Relaxed structures from a DFT study of interstitial Be at the In core of the 90° Shockley partial in InP (F-43m)

They can include metastable forms and reference structures, such as a clean host or a free molecule. Learned potentials proposed many of the starting structures, and made any amorphous part.

The defect in the dipole's cell (BeIn288P288, charge +2), relaxed in r2SCAN:
577
Lattice="20.4103 -20.5032 0.021 22.9027 20.5032 -0.0398 0 0 16.707" pbc="T T T"
P 11.42 -10.658 0.018
P 18.671 -10.658 0.007
P 25.872 -10.649 0.004
In 21.087 -9.811 0.006
In 28.279 -9.827 0.009
P 21.137 -7.251 0.006
P 28.305 -7.274 0.01
In 16.334 -6.371 0.004
In 23.547 -6.391 0.005
In 30.703 -6.436 0.029
P 30.78 -3.87 0.011
P 37.683 -3.928 -0.004
P 16.49 -3.814 0.004
P 23.695 -3.831 -0.001
In 18.942 -2.969 0.002
In 26.104 -2.959 -0.006
P 19.362 -0.436 0.008
In 21.77 0.451 -0.01
Be 15.105 0.766 0.005
P 15.122 2.927 -0.011
P 36.874 2.942 -0.011
P 22.087 2.997 -0.006
In 17.432 3.929 0
In 24.504 3.869 -0.011
P 24.608 6.424 -0.005
P 31.888 6.365 0.036
P 17.453 6.459 0.01
In 12.672 7.234 -0.004
In 19.85 7.291 -0.001
In 27.028 7.266 -0.002
In 34.309 7.258 -0.011
P 12.652 9.771 0
P 19.84 9.837 0.005
P 27.055 9.828 -0.009
In 15.043 10.627 0.039
In 22.236 10.694 -0.01
In 29.473 10.68 0.002
P 22.168 13.249 -0.019
P 29.433 13.245 -0.023
In 17.386 14.028 -0.004
In 24.57 14.095 -0.028
In 31.871 3.784 0.11
P 15.001 13.172 0.091
In 33.181 -3.087 0.288
P 33.927 -0.614 0.896
P 35.999 -0.626 1.738
P 15.682 -0.268 1.847
P 12.743 -3.692 1.986
In 15.259 -2.818 2.01
P 6.924 -0.456 2.05
P 30.047 -0.5 2.006
In 4.547 0.433 2.038
In 25.39 0.448 1.996
In 40.831 0.455 2.034
P 11.491 2.95 2.018
In 13.907 3.84 2.032
In 6.725 3.904 2.043
In 23.207 17.516 2.04
P 22.827 20.066 2.037
P 17.616 -17.499 2.084
In 20.021 -16.633 2.088
P 19.906 -14.08 2.091
P 27.076 -14.059 2.075
In 15.029 -13.255 2.097
In 22.31 -13.227 2.092
P 15.037 -10.673 2.095
P 22.283 -10.673 2.091
P 29.454 -10.698 2.093
In 31.862 -9.905 2.097
In 10.216 -9.764 2.11
In 17.462 -9.804 2.098
In 24.682 -9.813 2.094
P 31.844 -7.37 2.098
P 24.72 -7.261 2.091
P 10.23 -7.171 2.089
P 17.516 -7.234 2.103
In 19.947 -6.392 2.096
In 27.122 -6.424 2.092
In 12.67 -6.289 2.051
P 27.228 -3.867 2.079
P 5.173 -3.849 2.089
P 20.101 -3.833 2.102
In 36.508 -3.139 2.1
In 7.58 -2.952 2.089
In 22.528 -2.963 2.084
In 29.623 -3.041 2.095
P 22.946 -0.424 2.065
In 18.152 0.444 2.06
P 4.362 2.99 2.054
P 18.523 2.99 2.091
P 25.718 2.994 2.066
In 35.543 3.728 2.076
In 28.172 3.826 2.073
In 20.919 3.858 2.088
P 35.509 6.327 2.065
P 13.854 6.388 2.076
P 21.01 6.414 2.089
P 28.249 6.394 2.081
In 30.681 7.241 2.129
In 9.064 7.267 2.059
In 16.247 7.255 2.099
In 23.412 7.279 2.085
P 16.24 9.798 2.12
P 23.432 9.837 2.081
P 30.707 9.825 2.092
In 18.633 10.661 2.095
In 25.842 10.687 2.078
P 18.577 13.213 2.094
P 25.791 13.246 2.064
In 20.962 14.087 2.074
In 28.202 14.098 2.067
P 20.824 16.644 2.053
In 34.222 -6.538 2.225
P 33.035 2.886 2.248
P 34.161 -4.001 2.409
In 32.349 0.418 2.648
In 10.66 0.531 2.556
In 28.828 0.428 4.04
In 37.072 0.434 3.987
In 8.225 0.6 3.963
P 16.402 -3.728 4.148
P 26.444 -0.443 4.133
P 39.552 -0.432 4.051
In 14.771 0.472 4.099
P 36.848 2.979 4.146
P 7.906 3.124 4.139
In 10.305 3.945 4.088
In 39.284 3.851 4.126
P 29.497 13.31 4.149
P 24.424 16.651 4.132
In 19.629 17.532 4.13
P 21.219 -17.507 4.175
In 23.612 -16.644 4.176
P 16.275 -14.092 4.178
P 23.503 -14.094 4.18
In 18.692 -13.229 4.179
In 25.893 -13.235 4.178
P 11.423 -10.672 4.19
P 18.674 -10.668 4.181
P 25.854 -10.69 4.181
In 28.254 -9.875 4.182
In 13.836 -9.761 4.174
In 21.089 -9.819 4.181
P 21.139 -7.262 4.179
P 28.251 -7.336 4.182
P 13.862 -7.171 4.163
In 30.662 -6.595 4.192
In 23.546 -6.398 4.178
In 9.015 -6.261 4.175
In 16.301 -6.311 4.165
P 30.64 -4.073 4.168
P 37.696 -3.901 4.202
P 23.687 -3.844 4.171
P 9.035 -3.643 4.151
In 3.92 -2.992 4.171
In 11.608 -2.975 4.172
In 26.094 -2.989 4.166
In 18.891 -2.946 4.172
P 12.37 -0.496 4.156
P 3.507 -0.448 4.172
P 19.284 -0.407 4.184
In 1.103 0.445 4.156
In 21.744 0.446 4.152
P 29.362 2.946 4.183
P 14.962 3.015 4.178
P 22.094 2.991 4.17
In 17.367 3.86 4.176
In 24.514 3.858 4.156
P 17.421 6.41 4.189
P 24.62 6.421 4.166
P 31.883 6.355 4.24
P 10.279 6.471 4.152
In 34.311 7.242 4.16
In 12.685 7.268 4.157
In 19.82 7.265 4.176
In 27.039 7.279 4.165
P 12.652 9.806 4.173
P 19.831 9.816 4.179
P 27.078 9.85 4.162
In 15.055 10.618 4.215
In 22.227 10.684 4.17
In 29.499 10.725 4.172
P 22.169 13.24 4.161
In 17.391 14.048 4.188
In 24.569 14.094 4.151
In 31.853 3.775 4.33
P 15.024 13.154 4.266
In 32.924 -3.123 4.489
P 32.249 -0.635 5.125
P 30.171 -0.637 5.949
P 36.115 -0.497 6.132
P 7.211 -0.377 6.128
In 40.799 0.446 6.141
P 17.515 -7.213 6.244
P 5.217 -3.817 6.247
P 20.095 -3.83 6.249
In 29.583 -3.131 6.242
In 7.635 -2.926 6.224
P 22.92 -0.426 6.24
In 4.756 0.444 6.197
In 25.339 0.46 6.237
P 4.407 2.991 6.234
P 11.448 3.087 6.23
In 28.134 3.854 6.243
In 25.851 10.694 6.249
P 25.809 13.259 6.236
In 20.97 14.101 6.246
In 28.222 14.12 6.232
P 20.827 16.659 6.22
In 23.213 17.527 6.218
P 22.827 20.075 6.186
P 17.6 -17.503 6.258
In 20.015 -16.643 6.263
P 19.9 -14.086 6.271
P 27.094 -14.047 6.276
In 15.071 -13.211 6.267
In 22.307 -13.236 6.271
P 22.277 -10.681 6.273
P 29.461 -10.684 6.274
P 15.053 -10.642 6.259
In 31.867 -9.884 6.288
In 10.214 -9.774 6.276
In 17.472 -9.781 6.259
In 24.676 -9.823 6.27
P 24.707 -7.273 6.27
P 31.849 -7.345 6.301
P 10.223 -7.182 6.267
In 27.113 -6.457 6.275
In 19.948 -6.387 6.26
In 12.672 -6.338 6.29
P 27.191 -3.904 6.267
P 12.753 -3.754 6.324
In 22.524 -2.967 6.255
In 36.501 -3.043 6.274
In 15.255 -2.892 6.294
In 18.127 0.447 6.306
In 11.516 0.578 6.254
P 18.506 2.988 6.271
P 25.695 3.002 6.254
In 6.761 3.919 6.255
In 13.865 3.918 6.272
In 20.914 3.855 6.256
In 35.637 3.852 6.275
P 21.01 6.413 6.262
P 28.236 6.414 6.261
P 35.558 6.413 6.251
P 13.85 6.451 6.258
In 9.079 7.281 6.252
In 16.256 7.267 6.282
In 23.416 7.278 6.252
In 30.665 7.264 6.304
P 16.248 9.809 6.304
P 23.44 9.839 6.255
P 30.7 9.839 6.267
In 18.643 10.66 6.269
P 18.592 13.209 6.267
In 34.236 -6.526 6.37
P 15.651 -0.346 6.365
P 33.22 2.945 6.428
P 34.187 -3.984 6.485
In 33.836 0.467 6.818
In 29.122 0.434 8.188
In 37.348 0.413 8.165
P 21.236 -17.509 8.342
In 23.63 -16.648 8.347
P 8.846 -3.822 8.345
P 16.478 -3.816 8.348
P 23.689 -3.83 8.347
In 3.967 -2.97 8.343
In 11.287 -2.999 8.321
In 26.099 -2.961 8.344
P 10.533 -0.508 8.276
P 3.606 -0.418 8.312
P 19.36 -0.442 8.34
P 26.632 -0.433 8.25
P 39.733 -0.447 8.269
In 1.148 0.441 8.301
In 8.167 0.48 8.329
In 21.769 0.45 8.328
P 36.877 2.947 8.342
P 7.944 3.029 8.33
P 22.087 2.996 8.347
P 29.395 2.975 8.309
In 24.504 3.871 8.341
In 39.289 3.868 8.319
P 24.607 6.426 8.348
P 10.274 6.455 8.338
In 34.306 7.255 8.343
P 27.054 9.832 8.344
In 22.245 10.705 8.343
P 29.434 13.25 8.331
P 22.187 13.263 8.335
In 17.392 14.036 8.35
In 24.59 14.116 8.326
P 24.46 16.676 8.303
In 19.632 17.502 8.316
P 16.278 -14.076 8.361
P 23.52 -14.092 8.354
In 18.693 -13.211 8.357
In 25.9 -13.193 8.356
P 11.416 -10.663 8.372
P 18.666 -10.646 8.357
P 25.88 -10.649 8.358
In 13.844 -9.805 8.361
In 21.085 -9.806 8.357
In 28.289 -9.83 8.367
P 28.308 -7.277 8.365
P 13.9 -7.235 8.352
P 21.13 -7.246 8.356
In 8.944 -6.385 8.359
In 16.333 -6.376 8.354
In 23.543 -6.39 8.356
In 30.706 -6.441 8.381
P 30.78 -3.875 8.364
P 37.688 -3.922 8.35
In 18.933 -2.976 8.351
P 15.023 3.116 8.365
In 10.308 3.924 8.36
In 17.407 3.917 8.362
P 31.885 6.362 8.389
P 17.455 6.455 8.368
In 12.673 7.277 8.351
In 19.85 7.295 8.354
In 27.027 7.269 8.351
P 12.656 9.807 8.352
P 19.848 9.844 8.359
In 15.052 10.641 8.393
In 29.471 10.683 8.356
P 15.006 13.185 8.445
In 14.557 0.608 8.543
In 31.868 3.782 8.463
In 33.179 -3.087 8.64
P 33.921 -0.614 9.249
In 12.099 0.581 9.962
P 35.994 -0.624 10.088
P 12.771 -3.733 10.335
In 25.395 0.448 10.341
P 22.862 20.073 10.343
P 17.628 -17.495 10.432
In 20.035 -16.632 10.43
P 19.911 -14.077 10.437
P 27.092 -14.05 10.436
In 22.317 -13.228 10.438
P 22.285 -10.672 10.44
In 24.684 -9.812 10.446
P 24.719 -7.259 10.442
P 10.23 -7.173 10.449
In 19.942 -6.391 10.449
In 27.122 -6.425 10.446
In 12.677 -6.316 10.408
P 27.225 -3.867 10.431
P 5.215 -3.815 10.447
In 22.524 -2.961 10.435
In 29.621 -3.043 10.448
In 15.296 -2.912 10.43
P 30.043 -0.501 10.357
P 22.954 -0.423 10.404
In 4.741 0.441 10.437
In 40.855 0.459 10.365
P 4.399 2.989 10.422
P 11.469 3.033 10.426
P 18.529 2.994 10.444
P 25.722 2.995 10.415
In 35.541 3.729 10.429
In 28.174 3.827 10.424
In 6.754 3.916 10.404
In 20.924 3.866 10.439
In 13.826 3.97 10.429
P 35.508 6.327 10.419
P 21.017 6.421 10.443
P 28.249 6.396 10.433
In 9.082 7.269 10.432
In 23.418 7.288 10.439
P 23.44 9.847 10.435
P 30.707 9.826 10.444
In 18.645 10.676 10.449
In 25.85 10.701 10.432
P 18.587 13.226 10.447
P 25.808 13.264 10.42
In 20.972 14.097 10.425
In 28.222 14.123 10.424
P 20.837 16.654 10.403
In 23.222 17.523 10.388
In 15.028 -13.254 10.453
P 15.036 -10.673 10.459
P 29.461 -10.696 10.457
In 31.867 -9.9 10.461
In 10.214 -9.764 10.466
In 17.458 -9.797 10.453
P 31.846 -7.366 10.457
P 17.508 -7.225 10.465
P 20.095 -3.832 10.453
In 36.507 -3.135 10.452
In 7.638 -2.937 10.469
P 7.196 -0.39 10.505
P 15.892 -0.413 10.489
In 18.283 0.441 10.456
P 13.86 6.492 10.452
In 30.681 7.242 10.482
In 16.269 7.282 10.457
P 16.253 9.822 10.475
In 34.224 -6.534 10.579
P 33.034 2.886 10.6
P 34.161 -3.997 10.763
In 32.345 0.418 11.001
P 12.392 -0.442 12.323
In 37.073 0.434 12.33
P 39.553 -0.431 12.374
In 28.828 0.428 12.392
P 21.218 -17.506 12.523
In 23.611 -16.643 12.526
P 16.275 -14.092 12.531
P 23.502 -14.093 12.53
In 18.692 -13.228 12.525
In 25.892 -13.234 12.532
P 11.424 -10.669 12.546
P 18.674 -10.667 12.531
P 25.853 -10.689 12.535
In 28.254 -9.875 12.542
In 13.835 -9.754 12.538
In 21.089 -9.818 12.53
P 21.138 -7.26 12.531
P 28.25 -7.336 12.537
P 13.862 -7.163 12.535
In 30.661 -6.595 12.55
In 23.545 -6.396 12.53
In 9.025 -6.246 12.539
P 30.639 -4.072 12.522
P 23.686 -3.84 12.522
P 9.061 -3.628 12.533
In 3.921 -2.993 12.521
In 18.906 -2.952 12.538
In 26.093 -2.985 12.518
In 11.646 -2.908 12.482
P 3.507 -0.449 12.473
P 26.443 -0.438 12.485
In 1.103 0.445 12.473
In 21.813 0.448 12.523
P 29.363 2.948 12.535
P 14.963 3.001 12.49
P 22.11 2.996 12.517
P 36.848 2.978 12.495
P 7.905 3.126 12.519
In 10.322 3.908 12.535
In 17.361 3.854 12.53
In 24.526 3.864 12.507
In 39.284 3.851 12.472
P 10.286 6.445 12.527
P 17.426 6.407 12.541
P 24.627 6.426 12.518
In 34.312 7.244 12.514
In 19.823 7.265 12.531
In 27.045 7.285 12.518
P 12.649 9.814 12.546
P 19.833 9.817 12.532
P 27.083 9.855 12.515
In 22.229 10.685 12.524
In 29.504 10.732 12.524
P 22.17 13.241 12.514
P 29.505 13.317 12.506
In 17.391 14.049 12.54
In 24.57 14.095 12.505
P 24.424 16.651 12.484
In 19.629 17.533 12.477
In 16.308 -6.325 12.554
P 37.696 -3.899 12.553
P 16.422 -3.751 12.581
P 19.383 -0.424 12.569
In 14.795 0.441 12.627
P 31.884 6.357 12.593
In 12.68 7.278 12.553
In 15.055 10.621 12.57
P 15.024 13.157 12.62
In 8.182 0.599 12.658
In 31.854 3.776 12.683
In 32.922 -3.123 12.843
P 32.249 -0.634 13.479
In 10.675 0.555 13.908
P 30.171 -0.633 14.303
P 36.121 -0.497 14.481
In 40.776 0.441 14.473
P 22.795 20.068 14.493
P 17.588 -17.508 14.606
In 19.999 -16.642 14.606
P 19.894 -14.086 14.618
P 27.079 -14.054 14.634
In 15.071 -13.21 14.622
In 22.3 -13.233 14.617
P 22.274 -10.678 14.622
P 29.456 -10.695 14.633
P 15.054 -10.641 14.618
In 10.221 -9.761 14.631
In 17.478 -9.794 14.619
In 24.673 -9.821 14.621
P 24.706 -7.27 14.622
P 10.236 -7.166 14.626
P 17.527 -7.231 14.618
In 27.11 -6.452 14.627
In 19.956 -6.391 14.62
In 12.672 -6.27 14.644
P 5.178 -3.853 14.603
P 27.19 -3.899 14.619
P 20.109 -3.836 14.613
In 29.582 -3.127 14.595
In 7.588 -2.96 14.583
In 22.534 -2.966 14.614
In 36.5 -3.045 14.625
P 6.916 -0.467 14.583
P 22.948 -0.428 14.622
In 4.547 0.435 14.606
In 18.179 0.445 14.648
In 25.359 0.464 14.603
P 11.511 2.934 14.649
P 4.367 2.993 14.601
P 18.529 2.993 14.614
P 25.7 3.007 14.609
In 13.929 3.844 14.633
In 6.728 3.911 14.616
In 20.927 3.857 14.602
In 28.139 3.858 14.597
In 35.638 3.852 14.627
P 13.858 6.389 14.625
P 21.016 6.414 14.615
P 28.24 6.418 14.614
P 35.559 6.413 14.604
In 9.07 7.266 14.61
In 16.249 7.258 14.63
In 23.419 7.275 14.606
P 23.436 9.833 14.609
P 30.706 9.846 14.619
In 18.636 10.653 14.621
In 25.846 10.682 14.603
P 18.585 13.202 14.619
P 25.793 13.242 14.591
In 20.962 14.095 14.598
In 28.205 14.093 14.586
P 20.815 16.653 14.571
In 23.199 17.521 14.566
In 31.859 -9.885 14.657
P 31.845 -7.347 14.661
In 34.234 -6.528 14.724
P 12.746 -3.668 14.684
In 15.267 -2.814 14.702
In 30.67 7.269 14.657
P 16.241 9.8 14.656
P 34.186 -3.985 14.839
P 33.221 2.945 14.781
P 15.709 -0.268 14.884
In 33.841 0.467 15.17
In 29.128 0.437 16.546
In 37.351 0.409 16.519
P 26.641 -0.431 16.617
P 39.738 -0.448 16.623
In 12.655 0.905 16.571
P 21.195 -17.508 16.696
In 23.586 -16.637 16.701
P 16.278 -14.08 16.714
P 23.5 -14.084 16.706
In 18.695 -13.22 16.712
In 25.883 -13.193 16.708
In 13.842 -9.784 16.712
P 13.893 -7.206 16.701
In 8.942 -6.379 16.71
P 8.832 -3.813 16.695
In 3.924 -2.997 16.695
In 11.255 -2.933 16.692
P 3.405 -0.467 16.672
P 10.464 -0.439 16.675
In 1.008 0.436 16.656
In 8.002 0.435 16.66
P 7.909 2.996 16.681
P 29.397 2.978 16.665
In 10.271 3.879 16.68
In 39.284 3.864 16.673
P 10.267 6.415 16.69
P 24.422 16.651 16.656
In 19.627 17.498 16.669
